DFT results

We ran HSE06 on Sc5Sb4S in I4/mmm and found that its density of states within about 0.2 eV of the Fermi level is 0.211 states/eV per atom.
We ran r2SCAN+D4 on a 2D sheet of Ga2SeS in P2/m (2-layer slab) and found that its calculated band gap is 2.1 eV.